Computed values

compound, system, theory, remark, isotropic ²⁷Al HFCC [MHz], ²⁷Al dipolar hyperfine coupling b (A∥ = a_iso + 2b) [MHz]
AlN, "H_i–Zr_Al, charge -1, spin 1/2, about Cs symmetry, nucleus: Al with 4 N at 1.85 to 1.91 Å, 3.06 Å from the atom with the most spin", PBEsol on HSE06 geometries, the isotropic part lacks core polarization, 38.1, 0.45
θ-Al2O3, "Vac_O–F_O, charge 0, spin 1/2, on the O site with 3 Al at a mean 1.83 Å and the O site with 3 Al at a mean 1.79 Å, about C1 symmetry, nucleus: Al with 5 O at 1.88 to 2.04 Å, 2.84 Å from the atom with the most spin", PBEsol on HSE06 geometries, the isotropic part lacks core polarization, 565, 18.0